compound, space group, theory, DOS near EF (about ±0.2 eV) [states/eV per atom]
monoclinic TaPtSe3Te, Cm, rev-vdW-DF2, 0.574